DFT results

Task: estimate the r²SCAN+rVV10 result for ZrTeS$_{4}$ [Pmn2$_{1}$, #31].
Answer: avg. Bader charge (Zr) 2.18 e, avg. Bader charge (Te) 1.31 e and avg. Bader charge (S) -0.87 e

Q: What does r2SCAN give for the calcium yttrium ruthenium silicide CaYRu$_{2}$Si$_{2}$ [P4mm, #99]?
A: The interband ε$_{2}$ at 0.5 eV is 13, the interband ε$_{2}$ at 0.75 eV is 18, the interband ε$_{2}$ at 1 eV is 22, the interband ε$_{2}$ at 1.25 eV is 24, the interband ε$_{2}$ at 1.5 eV is 17 and the interband ε$_{2}$ at 2 eV is 17.

Q: What does r2SCAN give for SnSiO3 [P2/c]?
A: The mean atomic volume is 14.9 Å³/atom.

Q: What does r2SCAN give for the calcium lanthanum palladium germanide CaLa$_{2}$Pd$_{4}$Ge$_{3}$ [P$\bar{4}$m2, #115]?
A: The interband ε$_{2}$ at 3 eV is 10 and the interband ε$_{2}$ at 5 eV is 6.9.